Simulation summary

At the HSE06 level, LiAlSnS4 (I-4) shows a calculated smallest direct gap of 3.720 eV.

At the B1WC level, Lu2ZnTiO6 (R-3, #148) (on the lattice of La2ZnTiO6) shows a calculated smallest direct gap of 4.705 eV.

At the evGW0@r²SCAN level, InAlO2 (Cm, #8) shows a calculated smallest direct gap of 1.652 eV.

At the HSE06 level, Al2PSb (Pmc2_1, #26) shows a calculated smallest direct gap of 1.457 eV.

At the HSE06+D3 level, HgAlSF (P3m1, #156) shows a calculated smallest direct gap of 2.211 eV.

According to HSE06, MgZnS2 (I41/amd) has a calculated smallest direct gap of 2.392 eV.

According to CAM-B3LYP, Cd2HgZn3O6 (P3m1, #156) (on the lattice of Mg2HgZn3O6) has a calculated smallest direct gap of 3.256 eV.

According to optB88-vdW, MgS (R3m) has a calculated smallest direct gap of 3.465 eV.